compound & case & functional & remark & result \\
\hline
amorphous In-Ga oxide (In:Ga = 1:5) & Ga atom (bonded to 5 O; 3.71 Å from the defect) at interstitial H (charge -1; as a hydroxyl; nearest metals Ga at 2.3 Å, Ga at 2.5 Å, Ga at 2.6 Å, Ga at 2.7 Å and Ga at 2.7 Å) & r²SCAN & such values missed their lab check; a learned potential made the glass; metals trap two of the electrons, and in HSE06 such forms are almost never as stable as charge +1; includes a lasting rearrangement of the glass & quadrupole coupling C_Q of ⁷¹Ga 9.3 MHz; field-gradient asymmetry η 0.17 \\
amorphous Ga-Zn-O with Ga:Zn = 5:1 & Ga atom (bonded to 4 O; to 5 O without the defect; 3.99 Å from the defect) at an O vacancy (charge +2; the missing O was bonded to 2 Ga and 1 Zn; nearest metals Ga at 1.6 Å, Ga at 2.4 Å, Zn at 2.8 Å, Ga at 3.4 Å and Ga at 3.6 Å) & HSE06 on r2SCAN geometries & such values missed their lab check; a learned potential made the glass & quadrupole coupling C_Q of ⁷¹Ga 33.5 MHz \\
Ga₂O₃ with an amorphous structure & Ga atom (with a share of the trapped electrons; neighbours O at 1.91, 1.93 and 2.02 Å; nearest metal Ga at 2.40 Å; 1.63 Å from the defect) at an O vacancy holding one H (charge -1; as H on metal; the missing O was bonded to 3 Ga; nearest metals Ga at 1.6 Å, Ga at 1.9 Å, Ga at 2.1 Å, Ga at 3.2 Å and Ga at 3.4 Å) & HSE06 on r2SCAN geometries & such values missed their lab check; a learned potential made the glass; metals trap two of the electrons; the sign means little, as η is near 1 & quadrupole coupling C_Q of ⁷¹Ga -33.4 MHz; field-gradient asymmetry η 0.88 \\